First-principles data

Pb₄TiO₆ in Cc, No. 9 by r2SCAN shifted to the HSE06 gap → refractive index at long wavelengths 2.25, electronic permittivity 5.08, refractive index at 589 nm 2.37, birefringence at long wavelengths 0.095, birefringence at 589 nm 0.129, Abbe number 14
Sr₂LaPuO₆ in P2₁/c, No. 14 by r2SCAN shifted to the HSE06 gap → refractive index at long wavelengths 1.97, electronic permittivity 3.89, refractive index at 589 nm 2.01, birefringence at long wavelengths 0.024, birefringence at 589 nm 0.026, Abbe number 32
Na₃TeCl₇ in Cm, No. 8 by r2SCAN+rVV10 shifted to the HSE06 gap → refractive index at long wavelengths 1.89, electronic permittivity 3.55, refractive index at 589 nm 1.97, birefringence at long wavelengths 0.056, birefringence at 589 nm 0.066, Abbe number 13
RbSrIrH₆ in F4̄3m, No. 216 by r2SCAN shifted to the HSE06 gap → refractive index at long wavelengths 1.86, electronic permittivity 3.46, refractive index at 589 nm 1.90, Abbe number 31, onset of direct absorption at 1 per μm 4.59 eV, theoretical onset above band gap 0.14 eV
K₂ZrBr₄Cl₂ in C2/m, No. 12 by r2SCAN+rVV10 shifted to the HSE06 gap → refractive index at long wavelengths 1.87, electronic permittivity 3.50, refractive index at 589 nm 1.93, birefringence at long wavelengths 0.053, birefringence at 589 nm 0.068, Abbe number 19
ordered K₀.₅Na₀.₅VO₃ in C2/c, No. 15 by r2SCAN shifted to the HSE06 gap → refractive index at long wavelengths 1.87, electronic permittivity 3.48, refractive index at 589 nm 1.91, birefringence at long wavelengths 0.128, birefringence at 589 nm 0.130, Abbe number 25
C₁₃H₁₆N₄O₃ in P1̄, No. 2 by r2SCAN+rVV10 shifted to the HSE06 gap → refractive index at long wavelengths 1.69, electronic permittivity 2.85, refractive index at 589 nm 1.72, birefringence at long wavelengths 0.282, birefringence at 589 nm 0.313, Abbe number 32
ThWO4(TeO3) in P21/c by r2SCAN shifted to the HSE06 gap → refractive index at long wavelengths 2.15, electronic permittivity 4.64, refractive index at 589 nm 2.21, birefringence at long wavelengths 0.084, birefringence at 589 nm 0.093, Abbe number 29
AlSnIrO6 in P-31c by r2SCAN shifted to the HSE06 gap → refractive index at long wavelengths 4.11, electronic permittivity 16.9, birefringence at long wavelengths 1.849, birefringence at 589 nm 0.639, onset of direct absorption at 1 per μm 1.00 eV, theoretical onset above band gap 0.01 eV
V₆O₅F₁₉ in P1, No. 1 by r2SCAN+U+rVV10 shifted to the HSE06 gap → refractive index at long wavelengths 1.82, electronic permittivity 3.32, refractive index at 589 nm 1.86, birefringence at long wavelengths 0.201, birefringence at 589 nm 0.216, Abbe number 29
Mn₃FeCl₈ in C2/m, No. 12 by r2SCAN+U+rVV10 shifted to the HSE06 gap → refractive index at long wavelengths 1.84, electronic permittivity 3.39, refractive index at 589 nm 1.87, birefringence at long wavelengths 0.055, birefringence at 589 nm 0.060, Abbe number 38
C₁₁H₁₁FN₂OS in P1̄, No. 2 by r2SCAN+rVV10 shifted to the HSE06 gap → refractive index at long wavelengths 1.76, electronic permittivity 3.09, refractive index at 589 nm 1.80, birefringence at long wavelengths 0.127, birefringence at 589 nm 0.141, Abbe number 24
PbAc2Br2 in R-3m by r2SCAN shifted to the HSE06 gap with spin–orbit coupling → refractive index at long wavelengths 3.26, electronic permittivity 10.6, refractive index at 589 nm 2.61, birefringence at long wavelengths 0.714, birefringence at 589 nm 1.027, onset of direct absorption at 1 per μm 0.79 eV
C₁₁H₁₅N₅O₃ in P1̄, No. 2 by r2SCAN+rVV10 shifted to the HSE06 gap → refractive index at long wavelengths 1.75, electronic permittivity 3.07, refractive index at 589 nm 1.80, birefringence at long wavelengths 0.348, birefringence at 589 nm 0.399, Abbe number 18
Dy₂NiMnO₆ double perovskite by r2SCAN+U shifted to the HSE06 gap → refractive index at long wavelengths 2.29, electronic permittivity 5.24, refractive index at 589 nm 2.41, birefringence at long wavelengths 0.048, birefringence at 589 nm 0.060, Abbe number 12
HoErO₂(CN₂) in P3m1, No. 156 by r2SCAN shifted to the HSE06 gap → refractive index at long wavelengths 1.95, electronic permittivity 3.79, refractive index at 589 nm 1.98, birefringence at long wavelengths 0.329, birefringence at 589 nm 0.359, Abbe number 39